crystal  symmetry  functional  result
triclinic BaVF6 (barium vanadium fluoride)  P-1  r2SCAN+U  mean atomic volume 13.9 Å³/atom
rhombohedral YMoN3 (yttrium molybdenum nitride)  R3c  r²SCAN  mean atomic volume 12.4 Å³/atom
tetragonal Cs2KMg2F7 (cesium potassium magnesium fluoride)  I4/mmm  diffusion Monte Carlo on cohesion (with LDA's fixed nodes)  atomisation energy per atom calculated with diffusion QMC 4.43 eV per atom
Na3PdIn3O8  C2/m  the RPA on the volume (on PBEsol's orbitals)  RPA atomic volume 12.86 Å³/atom
tetragonal CuZn2GaS4 (copper zinc gallium sulfide)  I-42m  r²SCAN  computed band gap Eg 1.75 eV
tetragonal intermetallic TiFePd6  P4/mmm  r²SCAN  bulk modulus B 191 GPa
orthorhombic DyIrGe2 (dysprosium iridium germanide)  Immm  r2SCAN+rVV10  ΔHf -0.90 eV per atom
B2 MnNi  -  r²SCAN  calculated density 7.58 g/cm3; energy above the lowest-energy combination of other phases -66 meV per atom; E_coh per atom 4.22 eV per atom; density of states at the Fermi level 0.50 per eV per atom
triclinic Fe7O8 (iron oxide)  P-1  r2SCAN+U  mean atomic volume 10.6 Å³/atom
tetragonal CeCr2Si2C  P4/mmm  r²SCAN  largest local moment 1.48 μ_B; spontaneous magnetization 0.50 T; abs(P(EF)) 9 %; energy of the lowest non-ferromagnetic order relative to the ferromagnetic state 6 meV per magnetic atom
perovskite LaTiO3  Pnma  r²SCAN  ΔHf -3.52 eV per atom
EuTi2Bi2O  P4/mmm  r²SCAN  mean atomic volume 22.7 Å³/atom